Ta [Im-3m], +4.5% shear strain between [110] and [001]
functional: mBEEF
remark: doubtful
strain-induced change in total energy: 7.641 meV per atom